Simulation summary

Calculations on the elementary step *H₂O + *O → 2 *OH over Mo(111) with harmonic transition-state theory on r²SCAN+rVV10//rev-vdW-DF2 (remark: the same calculation in rev-vdW-DF2 missed its lab check on barriers) yield a log10(k_rev/s⁻¹) at 300 °C, per site at unit coverages of 8.7. Calculations on MoOCl₄* + SiCl₃* → MoOCl₃* + SiCl₄* on tetragonal MoSi₂(112) (Si termination) with harmonic transition-state theory on optB88-vdW//rev-vdW-DF2 (remark: the same calculation in rev-vdW-DF2 missed its lab check on barriers; a lower path, on which other bonds change too, may exist; a much lower path may exist; further bonds break past the saddle) yield a log10(k_rev/s⁻¹) at 300 °C, per site at unit coverages of -1.2.